Simulation summary

DFT (r2SCAN) run on ScHfRhZn [P4mm], (110) surface, 6.9 Å film finished: mean distance to the closest neighbouring atom = 2.732 Å, extent of the slab's atomic coordinates along the surface normal = 4.778 Å, minimum atomic pair distance r_min = 2.613 Å
DFT (r2SCAN) run on TaIr (001) [No. 51], slab thickness = 4.8 Å finished: mean distance to the closest neighbouring atom = 2.657 Å, extent of the slab's atomic coordinates along the surface normal = 2.526 Å, minimum atomic pair distance r_min = 2.657 Å